Computed values

- (101)-oriented alpha-cristobalite SiO2 with 4.9 Q3 Si-OH surface sites per nm², band of the O-H stretch of weakly hydrogen-bonded OH bonded to Hf and Si (one mode per cell) at the reacting site after the step O-Hf(OMe)3* + H2S → O-Hf(OMe)2(SH)* + MeOH (earlier: Hf(OMe)4 monomer binds at O-H and loses OMe as MeOH), 1.6 nm² surface cell: GGA-PBEsol (remark: not checked against measurements; the product may have lower forms) IR intensity per cell with the field normal to the surface 19 km/mol
- otherwise H-covered Si(001)-2×1, band of the antisymmetric stretch of H bonded to two Si (one mode per cell) at the reacting site after the step Cl* + H* → HCl(g) (with both atoms from the first of two neighbouring top atoms that aren't dimerised (SiH-Cl and SiH-H); each site atom also has an outer H), 2.4 nm² cell: r2SCAN+rVV10 (remark: not checked against measurements; the product may have lower forms) IR intensity per cell with the field normal to the surface 7.1 km/mol
- β-Si3N4(0001) with NH2 and NH coverages of 6.0 and 6.0 nm⁻², band of the scissor of NH2 bonded to Hf and Si (3 modes per cell) at the reacting site after the step N-H* + HfCl4 → N-HfCl3* + HCl, 1.5 nm² surface cell: GGA-PBEsol (remark: not checked against measurements; the product may have lower forms) IR intensity per cell with the field normal to the surface 27 km/mol
- amorphous InGaZnO4 with 6.9 OH per nm², band of the bend of OH bonded to Ga and In (the higher in wavenumber of 2 such; one mode per cell) at the reacting site before the step O-SiH3* + H2O → O-SiH2(OH)* + H2 (earlier: SiH3(NiPr2) binds at O-H and loses NiPr2 as HNiPr2), 1.2 nm² cell: GGA-PBEsol (remark: not checked against measurements; one small patch, and a learned potential made the glass; rough, from few k-points) sum of the two in-plane components of the infrared intensity per cell 100 km/mol
- amorphous HfO2 slab bearing 6.7 OH per square nanometer of surface, band of the symmetric Hf-O stretch of OH bonded to two Hf (mixed with the Hf-O stretch of OH bonded to Hf; one mode per cell) at the reacting site before the step O-H* + HfCl4 → O-HfCl3* + HCl, 1.2 nm² surface cell: r2SCAN+rVV10 (remark: not checked against measurements; one small patch, and a learned potential made the glass; less sure, as it couples to atoms that were held) IR intensity per cell with the field normal to the surface 15 km/mol
- O/Mo(110) (2×1), 0.5 ML in threefold hollow sites, band of the antisymmetric N-H stretch of weakly hydrogen-bonded NH2 bonded to two Mo (one mode per cell) at the reacting site after the step NH3 → NH2* + H* (NH3 dissociates at a bond to H), 1.1 nm² surface cell: GGA-PBEsol (remark: not checked against measurements; the product may have lower forms) IR intensity per cell with the field normal to the surface 0.8 km/mol